Calculated properties

clean Cu(111) vs. amorphous Al₂O₃ with 7.2 OH/nm², initial uptake of isopropoxodimethylaluminium with no inhibitor, p_precursor = 10 Pa
functional: transition-state theory on optB88-vdW//r2SCAN+rVV10 (no better than guessing on published processes)
remark: r2SCAN+rVV10 missed its lab check on sticking probabilities; first steps on ideal surfaces, not a film's selectivity; one patch of a glass that a learned potential made; the limits are for a further step that takes 1 s or no time; the slab has a lower form; this approach missed its lab check on selectivity; uptake on Al2O3 may be too high; uptake on Cu(111) may be too high
lower limit of log_10[R_uptake(Cu(111))/R_uptake(Al₂O₃)] at 350 °C: -1.3
log10(uptake rate on Cu(111) / uptake rate on Al₂O₃) at 350 °C, upper limit: -0.2